Computed values

La₅NS₄ in R3̄m / r²SCAN / unit-cell parameter a 4.026 angstrom / length of lattice vector c 51.26 angstrom / volumetric mass density 5.795 g/cm³ / nearest-neighbor distance averaged over all atoms 2.854 angstrom / minimum interatomic distance 2.700 angstrom
VNbO4 in Pmma, Hf substituting for V, 1 in 4 / r²SCAN / unit-cell parameter a 3.955 angstrom / unit-cell parameter b 6.274 angstrom / length of lattice vector c 8.918 angstrom / average nearest-neighbor distance at the 5-coordinate dopant site 2.008 angstrom / change in average atomic volume 3.070 %
PdRhSe₃ in R3̄ / r²SCAN / unit-cell parameter a 6.392 angstrom / length of lattice vector c 16.77 angstrom
β-MoGe₂ in I4/mmm / r²SCAN / unit-cell parameter a 3.319 angstrom / length of lattice vector c 8.190 angstrom; vs expt.: a = 3.313, c = 8.195 Å (β, X-ray diffraction)
bixbyite Gd₂O₃, Sr substitutional on Gd (site 1 of 2), 1-in-16 replacement / GGA-PBEsol / unit-cell parameter a 10.74 angstrom / average nearest-neighbor distance at the 6-coordinate dopant site 2.469 angstrom / change in average atomic volume 0.648 %
Sn2S2SeTe in Pm / r2SCAN+D3(BJ) / unit-cell parameter a 6.232 angstrom / unit-cell parameter b 3.826 angstrom / length of lattice vector c 6.602 angstrom / volumetric mass density 5.361 g/cm³ / nearest-neighbor distance averaged over all atoms 2.673 angstrom / lattice parameter β (conventional cell) 90.15 deg
Nb₃Ru₅B₂ in P4/mbm / r²SCAN / unit-cell parameter a 9.409 angstrom / length of lattice vector c 2.998 angstrom
Zr₃SnO₈ in P4̄3m / r²SCAN / unit-cell parameter a 5.132 angstrom / volumetric mass density 6.395 g/cm³ / nearest-neighbor distance averaged over all atoms 2.067 angstrom / average distance between Zr and its 8 nearest neighbours 2.224 angstrom
Fe₃Al₂Si₃ in P1̄, Co substitutional on Al (15-fold site), 1-in-8 replacement / r²SCAN / unit-cell parameter a 4.562 angstrom / unit-cell parameter b 6.273 angstrom / length of lattice vector c 7.385 angstrom / average nearest-neighbor distance at the 15-coordinate dopant site 2.756 angstrom / change in average atomic volume 0.066 %
Mg₂Pd₃Bi in C2/m / r²SCAN / unit-cell parameter a 7.944 angstrom / unit-cell parameter b 4.609 angstrom / length of lattice vector c 5.721 angstrom / volumetric mass density 9.145 g/cm³ / nearest-neighbor distance averaged over all atoms 2.731 angstrom / average distance between Bi and its 8 nearest neighbours 2.868 angstrom
WSi2C3 in P3m1 / r²SCAN / unit-cell parameter a 3.096 angstrom / length of lattice vector c 8.094 angstrom
MgCd₂SeTe₂ in Imm2 / r²SCAN / unit-cell parameter a 4.517 angstrom / unit-cell parameter b 4.525 angstrom / length of lattice vector c 18.95 angstrom